First-principles data

When SrBa$_{5}$O$_{2}$S$_{4}$ [C2/m] is calculated with DFT-HSE06, the enthalpy of formation is -2.33 eV per atom.